First-principles data

Na(110) on BaF2(111) (fluorite structure); r2SCAN+rVV10 (remark: this method failed a lab check: a work of adhesion's change between two substrates); reversible work per unit area to separate the interface into two free surfaces 0.260 J/m2; adhesion work (no more than twice the surface energy of the metal) 0.262 J/m2; equilibrium wetting angle θeq 90.1 °
rhombohedral Ca2AsI (10-11) deposited on tetragonal copper gallium diselenide (110); r2SCAN+rVV10; work per unit area to separate the interface into two free surfaces 0.492 J/m2; shortest interatomic distance across the interface 2.44 Å; interfacial dipole -0.714 eV
tetragonal iron platinum (101) deposited on tetragonal iron(II) fluoride (101); r2SCAN+rVV10 (remark: this method failed a lab check: work of separation); work per unit area to separate the interface into two free surfaces 1.51 J/m2
marcasite-type nickel diantimonide (101) deposited on hexagonal dysprosium (10-11); r2SCAN+rVV10; work per unit area to separate the interface into two free surfaces 2.53 J/m2; shortest interatomic distance across the interface 2.95 Å; interfacial contact potential 1.44 eV
tetragonal NbPd3 (112) deposited on hexagonal Pd2Ge (11-21); r2SCAN+rVV10; work per unit area to separate the interface into two free surfaces 3.39 J/m2; shortest interatomic distance across the interface 2.43 Å; interfacial contact potential -0.0534 eV
bcc lithium (100) deposited on cubic Sr3SnO (100), fit 3; r2SCAN+rVV10; work per unit area to separate the interface into two free surfaces 1.11 J/m2; shortest interatomic distance across the interface 2.77 Å; interfacial contact potential -0.225 eV
orthorhombic ScAlN2 (110) [wurtzite (10-10)] deposited on orthorhombic potassium niobate (010); r2SCAN+rVV10; work per unit area to separate the interface into two free surfaces 1.08 J/m2; shortest interatomic distance across the interface 1.82 Å; interfacial dipole 0.365 eV
body-centered tetragonal indium (101) deposited on fcc platinum (111), fit 2; r2SCAN+rVV10; work per unit area to separate the interface into two free surfaces 3.18 J/m2; shortest interatomic distance across the interface 2.62 Å; interfacial contact potential -1.89 eV
hexagonal LaCu2 (10-11) deposited on cubic sodium bromide (100); r2SCAN+rVV10 (remark: this method failed a lab check: work of separation); work per unit area to separate the interface into two free surfaces 0.445 J/m2
monoclinic molybdenum dioxide (010) deposited on cubic PtAl (100); r2SCAN+rVV10; work per unit area to separate the interface into two free surfaces 1.16 J/m2; shortest interatomic distance across the interface 1.78 Å; interfacial contact potential 1.47 eV
fcc aluminum (111) deposited on rhombohedral magnesium cyanamide (01-12); r2SCAN+rVV10 (remark: this method failed a lab check: work of separation); work per unit area to separate the interface into two free surfaces 0.418 J/m2
Fm-3m YN(100) on P42/nmc ZrO2(100), fit 2; r2SCAN+rVV10; work per unit area to separate the interface into two free surfaces 2.42 J/m2; shortest interatomic distance across the interface 2.27 Å; interfacial dipole -0.505 eV
double-layer FeBr2; r2SCAN+rVV10; energy per unit area required to separate the layers 0.215 J/m2; in-plane interlayer spring constant per unit area (k∥) 10.3 GPa/nm; interlayer gap measured between outermost atom centers 3.26 Å
cubic strontium oxide (100) deposited on orthorhombic AlGaN2 (010) [wurtzite (10-10)]; r2SCAN+rVV10; work per unit area to separate the interface into two free surfaces 1.03 J/m2; shortest interatomic distance across the interface 1.93 Å; interfacial dipole -2.20 eV
orthorhombic palladium monosilicide (011) deposited on hexagonal indium nitride (10-10); r2SCAN+rVV10 (remark: this method failed a lab check: work of separation); work per unit area to separate the interface into two free surfaces 2.92 J/m2
I4/mmm Ca4As2O(001) on Pm-3m SrTiO3(100); r2SCAN+rVV10; work per unit area to separate the interface into two free surfaces 0.996 J/m2; shortest interatomic distance across the interface 2.41 Å; interfacial dipole -0.181 eV